Computed values

- triclinic Cs3YF6 (#2), oxygen dopant on a fluorine site (site 1 of 3), sublattice concentration 1/18: DFT-LDA net spin moment of the cell 1 μB, largest spin moment on one atom 0.927 μB
- tetragonal HfFeNiSi2 (#119): PET-OMat-S (machine-learned potential) (remark: without LO-TO splitting) highest zone-center phonon 510 cm⁻¹
- triclinic CdHg3Mg2O6 (#1): DFT (PBEsol) volume 15.2 Å³ per atom
- tetragonal Mg5Pd4Ni (#123), iron dopant on a palladium site (next to 8 Mg, 1 Ni and 5 Pd), sublattice concentration 1/16: DFT (r2SCAN) density of states within about 0.4 eV of the Fermi level 0.360 states/eV per atom, spin polarisation near the Fermi level -7.28 %, net spin moment of the cell 3.646 μB, largest spin moment on one atom 3.131 μB
- hexagonal CuZn15 (#187), gallium dopant on a zinc site (site 1 of 5), sublattice concentration 1/45: BEEF-vdW (remark: doubtful) density of states within about 0.4 eV of the Fermi level 0.200 states/eV per atom
- MgSc4AgZn2 (R-3m), (11-20) surface, 4.8 Å film: r²SCAN+SOC density of states within about 0.2 eV of the Fermi level 1.229 states/eV per atom
- tetragonal Ga2GeS (#122): AM05 formation energy -0.27 eV per atom
- (100) monoclinic ordered In0.6Al0.4As0.2Sb0.8 surface (#5), 9.9 Å thick layer: PET-OMAD-S+D3(BJ) (machine-learned potential) surface energy 0.85 J/m²